## TiN (Fm-3m), (100) cleavage with C replacing N atoms at the fracture plane, C sheet, 2.79 per nm² or 1 per 4 primitive cells of the plane, charge-balanced cell, separation between atomic planes 2.12 Å apart, outermost atoms Ti and N on either side
PBEsol on rescaled r2SCAN geometries results
remark: not checked against measurements
change in relaxed work of separation per C atom (bulk-to-surface segregation energy, negative if embrittling): 0.21 eV
relative change in relaxed cleavage energy compared with the pristine crystal: 3.2 %
ideal work of separation to form two relaxed surfaces: 3.07 J/m2